| Formula | Space group | Method | Shear modulus [GPa] | Young's modulus [GPa] |
|---|---|---|---|---|
| CdThSe3 | #63 | r2SCAN+rVV10 | 29 | 76 |
| Ni3Pt2Be4 | I4/mmm | r2SCAN | 98 | 254 |
| LaRuAl4Si2 | #123 | r2SCAN | 58 | 148 |
| Ta2NiRh2Ir3 | #115 | r2SCAN | 174 | 439 |
| Ag2MgGeS4 | #82 | r2SCAN+rVV10 | 14 | 40 |
| CdAl4As2S4 | #21 | r2SCAN+rVV10 | 28 | 72 |
| Sc2RuTe2 | #122 | r2SCAN | 34 | 91 |
| CsHf4ON5 | #166 | r2SCAN+rVV10 | 45 | 117 |
| LiLa2I3 | I4/mmm | r2SCAN+rVV10 | 15 | 39 |
| LaRhSe3 | #62 | r2SCAN | 40 | 103 |
| Na2Sc4S5 | #164 | r2SCAN+rVV10 | 19 | 51 |
| Ti3Cd2B4 | P-3m1 | PBEsol | 86 | 216 |
| Re4TcC3 | #187 | PBEsol | 272 | 672 |
| LiHf2TaN4 | #123 | r2SCAN | 200 | 484 |
| KHf12B16Bi7 | #156 | r2SCAN+rVV10 | 40 | 98 |
| K3SbSe3S | #161 | r2SCAN+rVV10 | 7 | 19 |
| VRuSi | #62 | r2SCAN | 101 | 260 |
| Cs6SnO | #160 | r2SCAN+rVV10 | 1 | 2 |
| PdSnTe | #61 | r2SCAN | 37 | 98 |
| Ir4GaAl3 | #123 | r2SCAN | 108 | 285 |
| Ta14Te7Se19 | R3 | r2SCAN+rVV10 | 41 | 101 |
| ScHf4N4 | I4/m | r2SCAN | 140 | 347 |
| CaNiSb | #62 | r2SCAN | 45 | 113 |
| CaNi4Zn9 | #140 | r2SCAN | 26 | 73 |